crystal	symmetry	case	method	density of states at the Fermi level [states/(eV atom)]
VSi2 (vanadium disilicide)	P6222	freestanding 1.48 nm (0001) film, 7 atomic layers	RPBE on rescaled r2SCAN geometries	0.584